We ran HSE on monoclinic SrCaN4 [C2] (-1% [010] uniaxial strain) and found that its electronic DOS in a window of about ±0.2 eV centered on the Fermi energy is 0.367 states/eV per atom, its ΔE vs. the undeformed cell is 0.290 meV/atom and its longitudinal stress in uniaxial tension (+) or compression (−) is -0.638 GPa.